Calculated properties

1. Lu₅ScRu₄Al₂ (#139): OFR2 (remark: doubtful: it includes the strain energy of another functional's geometry) E_mix (ref. Sc₃Ru₂Al and Lu₃Ru₂Al, both P4/mmm) 12.12 meV/atom